crystal	space group	functional	cell volume per atom [Å^3/atom]
HfAl	P-6m2	MACE-MPA-0 (machine-learned potential)	19